H/Si(110) at a coverage of one H on every top-layer Si atom, etch step (*Si)(*SiH)2Si(OH) + HF(g) → (*Si)(*SiH)SiF(OH) + *SiH2 (HF breaking the Si-Si chain bond), periodic slab with a lateral area of 1.25 nm² / HSE06-D3(BJ)//r²SCAN+rVV10 with a ωB97M-V cluster correction (remark: r2SCAN+rVV10 missed its lab check on barriers) / activation energy E$_a$ with respect to the adsorbed reactant state 2.06 eV / energy of the transition state with respect to the infinitely separated reactants 1.64 eV / activation energy of the reverse reaction 1.96 eV
a-SiO$_2$ with an OH site density of 4.1 sites/nm², reaction [C2H3O2]* + Mo(C6H6)2 → [C2H3O2]Mo(C6H6)* + C6H6 at a full inhibitor layer of acetic acid (bound by AcOH + OH* → C2H3O2* + H2O; 3.4 per nm²), lateral cell area: 1.45 nm² / r²SCAN+rVV10 (remark: not checked against measurements; from a constrained structure, not a true saddle; one patch of a glass that a learned potential made; the slab has a lower form) / reaction barrier from the adsorbed state 2.06 eV